First-principles data

HSE06 run on SrGa5 (11-20) (P6/mmm, #191), thickness t = 11.4 Å finished: workfunction = 3.31 eV
HSE06 run on Cu3Au-type TiIr3 (311), thickness t = 6.9 Å finished: electronic density of states near the Fermi level (within about 0.2 eV) = 0.574 states/eV per atom
r2SCAN run on Ti2VC2 (C2/m, #12) finished: a-axis length = 9.588 angstrom, b-axis length = 4.345 angstrom, lattice constant c = 5.954 angstrom, mass density = 4.926 g cm⁻³, average nearest-neighbor distance = 2.020 angstrom, β (conventional cell) = 111.9 deg
rVV10 run on ordered Hf0.5Ti0.5Se2 (P-3m1, #164) finished: electronic density of states near the Fermi level (within about 0.4 eV) = 0.310 states/eV per atom
PBEsol run on Ca6Ge2O (P21/c, #14) finished: calculated max. energy gap near EF = 0.265 eV, calculated HOMO-LUMO energy gap ΔEHL = 0.265 eV
PBEsol run on Hf6AuAs2 (10-10) (P-62m, #189), thickness t = 6.4 Å finished: electronic density of states near the Fermi level (within about 0.2 eV) = 1.082 states/eV per atom
PBEsol run on V2CrPd (Ama2, #40) finished: V/N = 13.1 Å3/atom
r2SCAN run on BaPt3 (11-20) (R-3m, #166), thickness t = 4.5 Å finished: average nearest-neighbor distance = 2.696 angstrom, film thickness t from the outermost nuclear positions = 2.253 angstrom, minimum nearest-neighbour distance = 2.603 angstrom
HSE06 run on Mg3Mn2SnBr18 (P-1, #2) finished: calculated band gap = 0.75 eV
PET-OMat-S (machine-learned potential) run on Y5CS5 (100) (C2/m, #12), thickness t = 11.5 Å finished: surface energy γ = 1.20 J m-2
r2SCAN run on Mg2AgGeTe4 (I-42m, #121), Ga_Ge center, 1/5 substitution finished: electronic density of states near the Fermi level (within about 0.4 eV) = 0.250 states/eV per atom
r2SCAN run on Y4MnGe8 (Pmm2, #25), neutral Mn_Ge center (site 2 of 8), 26-atom supercell, referenced to the pure elements (remark: doubtful) finished: energy of formation = 1.39 eV
r2SCAN+rVV10 run on Ba2FeNbO6 (P4/mmm, #123), neutral Fe_Nb center, 40-atom supercell, referenced to the pure elements (remark: not the ground state) finished: energy of formation = 5.55 eV
LDA (VWN) run on ScCu5 (P6/mmm, #191), Pd_Cu center (6-fold site), 10% Pd doping finished: electronic density of states near the Fermi level (within about 0.4 eV) = 0.539 states/eV per atom
HISS run on Zr2Fe2In (P4/mbm, #127), W_Zr center, 1/12 substitution (remark: doubtful: the cells may be in different spin or electronic states, so their differences needn't come from the stated change) finished: electronic density of states near the Fermi level (within about 0.4 eV) = 0.405 states/eV per atom, DOS spin polarization near EF = 2.83 %, net spin magnetic moment per cell = 25.34 μ_B, largest local magnetic moment (spin contribution) = 3.155 μ_B
optB86b-vdW run on Ti5Ni3 (P4/mmm, #123), Mn_Ti center (14-fold site), 1/20 substitution (remark: doubtful: it includes the strain energy of another functional's geometry) finished: substitution energy = 0.47 eV
vdW-DF2 run on BiO2 (001) (C2/c, #15), thickness t = 6.6 Å finished: workfunction = 5.69 eV
r2SCAN run on Sr3Au2Sn (101) (P4/mmm, #123), thickness t = 14.4 Å finished: surface energy γ = 0.78 J m-2
B1WC run on ordered BeSi0.75Ge0.25P0.5Sb0.5As (P1, #1) finished: calculated band gap = 0.80 eV
r2SCAN run on Sc2Ir6B (Fm-3m), Y substituting for Sc, 1 in 8 finished: substitution energy = 0.61 eV
PET-OMat-S (machine-learned potential) run on ScCo4Sn2Ge4 (I-42m), (001) surface, 8.3 Å film finished: surface energy γ = 1.18 J m-2
LDA run on Mo4C3 (11-20) (R3m, #160), thickness t = 7.5 Å (remark: doubtful: it includes the strain energy of another functional's geometry) finished: surface energy γ = 3.19 J m-2
r2SCAN+SOC run on Bi4As3 (R-3m, #166), Mg_Bi center (3-fold site), 1/16 substitution (remark: doubtful) finished: electronic density of states near the Fermi level (within about 0.4 eV) = 0.458 states/eV per atom
PBEsol run on Mg4ScSe5 (I4/mmm), Ca substituting for Mg (site 2 of 2), 1 in 20 finished: electronic density of states near the Fermi level (within about 0.4 eV) = 0.223 states/eV per atom